DFT results

[r2SCAN meta-GGA] BeB10C4(201) (space group C2): surface energy = 2.76 J/m²
[r2SCAN meta-GGA] CrCoNiCuH4(101) (space group I-4m2): surface energy = 1.09 J/m²
[r2SCAN meta-GGA] TiV2N3(010) (space group Immm): surface energy = 2.15 J/m²
[r2SCAN+rVV10] Ti2MnNiSi2(101) (space group P2_1/m): surface energy = 2.68 J/m²
[r2SCAN meta-GGA] RbAl(SeO4)2 (space group P-3), (0001) surface (remark: may be polar): surface energy = 1.20 J/m²
[r2SCAN+rVV10] SiO2 (space group Cmc21), (110) surface (remark: perhaps lowered by a distortion): surface energy = 1.65 J/m² [expt.: SiO2 (amorphous, fused silica): mean surface energy 0.3 J/m² (approximate, solid-vapour)]
[r2SCAN meta-GGA] cubic Laves phase ScNi2(210), no spin: surface energy = 2.12 J/m²
[r2SCAN meta-GGA] Sr2Ca2NiMnNb2O12(11-1) (space group Cc): surface energy = 1.36 J/m²
[r2SCAN meta-GGA] V3Rh2 (space group I4/mmm), (105) surface: surface energy = 2.25 J/m²
[r2SCAN+rVV10] indium monoselenide(310) (space group I4/m): surface energy = 0.55 J/m²
[r2SCAN+rVV10] Sc3HfFePd3Sb4(01-12) (space group R3m): surface energy = 1.56 J/m²
[r2SCAN meta-GGA] BaCa2MnPHF4(0001) (space group R3m) (remark: may be polar): surface energy = 1.17 J/m²
[r2SCAN meta-GGA] Mn2Co4SiAs(100) (space group P4/mmm): surface energy = 2.01 J/m²
[r2SCAN meta-GGA] Ni4PtCu (space group Amm2), (111) surface: surface energy = 2.17 J/m²
[r2SCAN+U+rVV10] NaCu2VO4 (space group I-42m), (112) surface: surface energy = 0.77 J/m²
[GGA-PBEsol] Mg3Co2Ru(0001) (space group P-3m1): surface energy = 1.02 J/m²
[r2SCAN meta-GGA] WAlCN(20-21) (space group P6_3mc) (remark: may be polar): surface energy = 3.00 J/m²
[r2SCAN meta-GGA] Fe7Al (space group C2/m), (22-1) surface: surface energy = 2.42 J/m²
[r2SCAN meta-GGA] ScAu2Al(111) (space group Fm-3m): surface energy = 1.24 J/m²
[r2SCAN meta-GGA] Na3FeAs2 (space group Ibam), (130) surface: surface energy = 0.52 J/m²
[r2SCAN+D4] As2PoSe2 (space group R-3m), (01-18) surface: surface energy = 0.32 J/m²
[r2SCAN+D4] TeS (space group P3121), (20-21) surface: surface energy = 0.20 J/m²
[r2SCAN+rVV10] Mn3SbAs (space group P3m1), (0001) surface: surface energy = 0.89 J/m²
[r2SCAN meta-GGA] cubic perovskite BaVO3(211): surface energy = 0.52 J/m²
[r2SCAN meta-GGA] RbB2F7 (space group C2), (111) surface: surface energy = 0.11 J/m²
[r2SCAN meta-GGA] LiLu(NO3)4(010) (space group P1): surface energy = 0.12 J/m²
[r2SCAN meta-GGA] V4MnFe3(214) (space group P4/mmm): surface energy = 2.77 J/m²
[r2SCAN meta-GGA] Fe3Zn(110) (space group Fm-3m): surface energy = 2.03 J/m²
[r2SCAN meta-GGA] germanium diiodide(111) (space group Fd-3m): surface energy = 0.07 J/m²
[r2SCAN meta-GGA] Ba4TaV3O12 (space group Immm), (001) surface (remark: perhaps lowered by a distortion): surface energy = 1.12 J/m²
[r2SCAN+D4] TeO2 (space group I-42d), (110) surface (remark: perhaps lowered by a distortion): surface energy = 0.46 J/m²
[r2SCAN meta-GGA] Ni18GaO38(01-12) (space group R-3): surface energy = 0.97 J/m²